First-principles data

| crystal | method | log10 of the reverse rate coefficient in s⁻¹ per surface site at 300 °C, for unit coverages of the reacting species | log10 of the reactive sticking coefficient at 300 °C |
|---|---|---|---|
| CH3NH2(a) → CH3(a) + NH2(a) at the Al-terminated RuAl(100) surface | harmonic transition-state theory on RPBE//rev-vdW-DF2 | -11.1 | -13.0 |